First-principles data

* PdSe (Fm-3m): RPA@r²SCAN energy relative to the R-3m structure -16.75 meV/atom
* C8H6Cl4 (P-1): r²SCAN+D3(BJ) formation energy -0.2 eV per atom